Calculated properties

β-Si3N4(0001) with NH2 and NH coverages of 6.0 and 6.0 nm⁻², band of the Si-N stretch of NH2 bonded to Si (mixed with the motion of the slab's own bonds; 7 modes per cell) at the reacting site before the step N-H* + MoCl5 → N-MoCl4* + HCl, 1.5 nm² cell by GGA-PBEsol (remark: not checked against measurements) → IR intensity per cell with the field normal to the surface 75 km/mol
α-cristobalite SiO2(101) surface with 4.9 single silanol groups per nm², band of the bend of OH bonded to Hf and Si (mixed with the Si-O stretch of O bonded to Hf and Si; one mode per cell) at the reacting site before the step O-HfCl(OH)2* + H2O → O-Hf(OH)3* + HCl (earlier: HfCl4 binds at O-H and loses Cl as HCl, then H2O replaces the grafted group's Cl with OH, releasing HCl (twice)), 1.6 nm² cell by GGA-PBEsol (remark: not checked against measurements) → IR intensity per cell with the field normal to the surface 8.6 km/mol
pristine Rh(111), band of the antisymmetric Rh-Si stretch of SiH bonded to Cl and two Rh (one mode per cell) at the reacting site before the step SiH2Cl* → SiH2* + Cl* (earlier: SiH2Cl2 dissociates at its bond to Cl), 1.0 nm² cell by r2SCAN+rVV10 (remark: not checked against measurements) → IR intensity per cell with the field normal to the surface 0.2 km/mol
OH-terminated amorphous InGaZnO4 (6.9 OH nm⁻²), band of the In-O stretch of O bonded to two Ga and In (mixed with the Ga-O stretch of O bonded to two Ga and In; skeletal bend at Ga bonded to five O; one mode per cell) at the reacting site before the step O-GaMe2* + H2O → O-GaMe(OH)* + CH4 (earlier: GaMe3 binds at O-H and loses Me as CH4), 1.2 nm² cell by GGA-PBEsol (remark: not checked against measurements; one small patch, and a learned potential made the glass; noisy force constants) → IR intensity per cell with the field normal to the surface 110 km/mol
TiN(111) terminated with a complete NH layer continuing the N sublattice, band of the N-H stretch of hydrogen-bonded NH bonded to three Ti (2 modes per cell) at the reacting site after the step N-H* + MoO2Cl2 → N-MoO2Cl* + HCl, 0.9 nm² cell by GGA-PBEsol (remark: not checked against measurements; an idealized termination; the product may have lower forms) → IR intensity per cell with the field normal to the surface 13 km/mol
pristine Ru(0001), band of the symmetric C-H stretch of CH3 bonded to Pt (3 modes per cell) at the reacting site after the step Pt(MeCp)Me3 → C9H15Pt* + H* (Pt(MeCp)Me3 dissociates at a C-H bond of the ring's methyl), 1.0 nm² cell by r2SCAN+rVV10 (remark: not checked against measurements; the product may have lower forms) → IR intensity per cell with the field normal to the surface 22 km/mol
hydroxylated m-HfO2(-111) with 2.3 terminal and 2.3 bridging OH groups per nm², band of the Hf-O stretch of OH bonded to Hf and In (mixed with the symmetric In-C stretch of CH3 bonded to In; In-O stretch of OH bonded to Hf and In; one mode per cell) at the reacting site after the step O-H* + InMe3 → O-InMe2* + CH4, 1.3 nm² cell by GGA-PBEsol (remark: not checked against measurements; another conformer than in r2SCAN+rVV10; noisy force constants; the product may have lower forms; less sure, as it couples to atoms that were held) → IR intensity per cell with the field normal to the surface 0.7 km/mol
θ_O = 0.5 ML on Mo(110), threefold hollow sites, (2×1), band of the in-plane vibration of H bonded to three Mo (the lower in wavenumber of 2 such; 2 modes per cell) at the reacting site after the step H2 → H* + H* (H2 dissociates at a bond to H), 1.1 nm² cell by r2SCAN+rVV10 (remark: not checked against measurements; the product may have lower forms) → IR intensity per cell with the field normal to the surface 0.5 km/mol